According to r2SCAN, the (001) surface of CuNbWO6 (space group P-421m) (on: cation) has an energy change upon CO adsorption on a metal or metalloid ion of -0.96 eV, an energy change upon H₂O adsorption on a metal or metalloid ion of -0.55 eV and an adsorption energy difference (CO minus H₂O) at a metal or metalloid cation site of -0.42 eV.
According to r²SCAN+U, a (11̄1)-oriented CoNiLi₂O₄ surface (space group P1̄, no. 2) (on: cation) has an energy change upon CO adsorption on a metal or metalloid ion of -0.69 eV.
According to r²SCAN+U, the (100) surface of perovskite YTiO3 (space group Pnma) has an energy change upon CO adsorption on a metal or metalloid ion of -1.07 eV.
According to r2SCAN, the (10-1) surface of CuV(PO4)2 (space group P21/m) has an energy change upon CO adsorption on a metal or metalloid ion of -0.63 eV.
According to r²SCAN+U, a (130)-oriented Ti₂O₃ surface (space group Immm, no. 71) (on: cation) has an energy change upon CO adsorption on a metal or metalloid ion of -0.94 eV.
At the r2SCAN level, the (112) surface of In4HfRu(BO3)6 (space group P-1) (on: cation) shows an energy change upon CO adsorption on a metal or metalloid ion of -3.03 eV.
According to r2SCAN, the (10-14) surface of InRh(BO3)2 (space group R-3) (on: cation) has an energy change upon CO adsorption on a metal or metalloid ion of -2.19 eV, an energy change upon H₂O adsorption on a metal or metalloid ion of -1.68 eV and an adsorption energy difference (CO minus H₂O) at a metal or metalloid cation site of -0.50 eV.
According to r2SCAN, a (011̄2)-oriented delafossite RhCuO₂ surface (on: cation) has an energy change upon CO adsorption on a metal or metalloid ion of -1.96 eV, an energy change upon H₂O adsorption on a metal or metalloid ion of -1.09 eV and an adsorption energy difference (CO minus H₂O) at a metal or metalloid cation site of -0.87 eV.
According to r2SCAN, a (001)-oriented Nb₂CuNa₃Sb₂O₁₂ surface (space group P1̄, no. 2) (on: cation) has an energy change upon CO adsorption on a metal or metalloid ion of -1.30 eV, an energy change upon H₂O adsorption on a metal or metalloid ion of -0.53 eV and an adsorption energy difference (CO minus H₂O) at a metal or metalloid cation site of -0.76 eV.